Q: What does r2SCAN+rVV10 give for a free-standing ZrO₂ slab (parent phase: polar orthorhombic Pca21, orientation: (010), cation layers: 6) (polar axis along c, 2×1 supercell, clean surfaces, 2 Al substituting for Zr in the second cation layer, 1 O vacancy, both per 54 Å² supercell) (remark: not checked against measurements)?
A: The site-averaged aluminum effective coordination number is 4.5, the average Al bond length is 1.833 Å, the mean Al Bader charge is 2.49 e, the nearest-neighbor Al–Al distance is 3.25 Å, the d_min(Al–V_O) is 2.15 Å and the change in bond vectors far from the dopant atoms (mean) is 0.02 Å.